Calculated properties

Compound  Case  Method  Shortest bond from adsorbate Cl to surface Ni [Å]  Longest Cl-Si bond length within the adsorbate [Å]
SiCl₄ adsorbate on delta-Ni₂Si(100) indexed with b < a < c, Ni termination, precovered with PF₃ at 2.9 nm⁻²  1.05 nm² cell  rev-vdW-DF2  2.30  2.09